First-principles data

compound	space group	case	functional	remark	result	measured
La2Mn2O3S2	#139	-	PET-OMat-S (machine-learned potential)	not the ground state	lowest optical phonon at the zone centre (negative if imaginary) 21.99 cm⁻¹	-
Cd4SeTe3	#6	-	HSE06	-	calculated band gap 1.3 eV	-
RbAcS2	P63/mmc	-	PBEsol	-	elastic Debye temperature 209.9 K	-
Ca4GeS5	#79	constrained to the Ca4GeSe5 lattice	HISS+SOC	-	calculated smallest direct gap 3.987 eV	-
InSbF6	#12	-	LDA	-	calculated band gap 2.7 eV	-
BaZn2MgSi2O8	#147	-	PBEsol	-	lowest optical phonon at the zone centre (negative if imaginary) 103.6 cm⁻¹; mean electronic relative permittivity 3.492; long-wavelength refractive index (mean over directions) 1.869; birefringence (extraordinary less ordinary index) -0.049	-
LaLuNb2O8	Cm	+2% biaxial strain in the (001) plane	PET-MAD-S 1.6 (machine-learned potential)	-	energy relative to the unstrained cell 7.766 meV/atom; mean in-plane stress, positive in tension 4.534 GPa	-
MgHfNi2	#65	-	SevenNet-l3i5 (machine-learned potential)	-	volume 16 Å³ per atom	-
MgLu2GeO6	#146	-1.2% equibiaxial strain in (0001)	r2SCAN+SOC	-	energy relative to the unstrained cell 4.064 meV/atom; mean in-plane stress, positive in tension -4.952 GPa	-
wurtzite HgS	P63mc	-	PBEsol	doubtful	mean lattice thermal conductivity at 300 K 1.760 W/(m K); lattice thermal conductivity across the c axis at 300 K 1.664 W/(m K); mean lattice thermal conductivity at 300 K with a single isotope of each element 1.765 W/(m K)	-
Hg4ZnS2Se3	#44	-	PBEsol	without LO-TO splitting	highest zone-center phonon 294 cm⁻¹	-
RbIF	#139	-	PBEsol	-	volume 30 Å³ per atom	-
Al5PAsSb3	Imm2	-	r2SCAN	-	lowest optical phonon at the zone centre (negative if imaginary) 58.06 cm⁻¹; mean lattice thermal conductivity at 300 K 27.54 W/(m K); mean lattice thermal conductivity at 300 K with a single isotope of each element 27.99 W/(m K)	-
Zr4NiCo	#97	-	PBEsol	-	formation energy -0.3 eV per atom	-
Cs2ZrF6	#164	-	PBEsol	-	calculated band gap 7.1 eV	-
CsRb2P	#225	-	PBEsol+D3(BJ)	without LO-TO splitting	highest zone-center phonon 127 cm⁻¹	-
HfAgNiAl	P63mc	-	PBEsol	-	lowest optical phonon at the zone centre (negative if imaginary) 87.28 cm⁻¹; resistivity from phonons at 300 K (in the basal plane) 30.27 μΩ cm; resistivity from phonons at 300 K (along c) 71.24 μΩ cm; electron-phonon coupling constant λ 0.359; electrons' mean free path at 300 K 4.749 nm	-
TaW2	#67	-	HSE06	-	density of states within about 0.2 eV of the Fermi level 0.450 states/eV per atom	-
V2Pt3Ir3	P-6m2	-	PET-MAD-S 1.6 (machine-learned potential)	-	formation energy -0.5 eV per atom	-
B1 TaC	-	-	r2SCAN	-	lattice constant a 4.469 Å; density 14.36 g/cm³; mean distance to the nearest neighbour 2.234 Å; mean distance from C to its 6 nearest neighbours 2.234 Å	a = 4.455 Å (B1 (NaCl), MC_x), density = 14.5 g/cm³ (fcc)
LaLu3O6	#31	-	SevenNet-0 (machine-learned potential)	-	volume 13 Å³ per atom	-
Sc3C2	#164	15 GPa	PBEsol	without LO-TO splitting	highest zone-center phonon 587 cm⁻¹	-
Hf3Al2B4	#155	uniaxial strain ∥ [1-100]: +1.6%	PET-OMAD-S (machine-learned potential)	without LO-TO splitting	highest zone-center phonon 725 cm⁻¹	-
AlSiP	#156	-	r2SCAN	-	formation energy -0.4 eV per atom	-